Calculated properties

Lu on GaP(001) by r2SCAN meta-GGA -> interface energy -3.12 J/m²
Eu/BP(110) Schottky junction by r2SCAN meta-GGA -> interface energy -1.15 J/m²
Nb/CdSe(0001) Schottky junction by r2SCAN meta-GGA -> interface energy -0.0327 J/m²
Y/BAs(110) Schottky junction by r2SCAN meta-GGA -> interface energy -2.73 J/m²
Sc/BP(001) Schottky junction by r2SCAN meta-GGA -> interface energy -1.59 J/m²
Gd3Si5/BeTe(110) Schottky junction by r2SCAN meta-GGA -> interface energy -0.0905 J/m²
Os/GaAs(110) Schottky junction by r2SCAN meta-GGA -> interface energy 1.99 J/m²
PtSi/InAlP2(001) Schottky junction by r2SCAN meta-GGA -> interface energy 0.689 J/m²
TiN on GaP(001) by r2SCAN meta-GGA -> interface energy 1.89 J/m²
CoSi/Cd2SeTe(110) Schottky junction by r2SCAN meta-GGA -> interface energy 1.84 J/m²
W/BeTe(001) Schottky junction by r2SCAN meta-GGA -> interface energy 2.37 J/m²
ScSi/GaSb(110) Schottky junction by r2SCAN meta-GGA -> interface energy 0.468 J/m²
Mo/InGaP2(001) Schottky junction by r2SCAN meta-GGA -> interface energy 0.654 J/m²
WC/InAs(001) Schottky junction by r2SCAN meta-GGA -> interface energy 2.53 J/m²
Be on ZnS(110) by r2SCAN meta-GGA -> interface energy 1.43 J/m²
RuO2/Ge(110) Schottky junction by r2SCAN meta-GGA -> interface energy -1.92 J/m²
TaSi2/CdSe(000-1) Schottky junction by r2SCAN meta-GGA -> interface energy 1.57 J/m²
Sc5Si3/SiGe(110) Schottky junction by r2SCAN meta-GGA -> interface energy 0.542 J/m²
Ni2Si/SiGe(001) Schottky junction by r2SCAN meta-GGA -> interface energy 1.24 J/m²
HfSi/BeTe(110) Schottky junction by r2SCAN meta-GGA -> interface energy 1.29 J/m²
Zr/CdS(0001) Schottky junction by r2SCAN meta-GGA -> interface energy -1.98 J/m²
ScSi/CdS(0001) Schottky junction by r2SCAN meta-GGA -> interface energy -1.21 J/m²
NiSb/ZnS(110) Schottky junction by r2SCAN meta-GGA -> interface energy 1.11 J/m²
interphase boundary between Ag and Ta by r2SCAN meta-GGA -> interfacial energy 0.917 J/m², work of separation W_sep 2.56 J/m²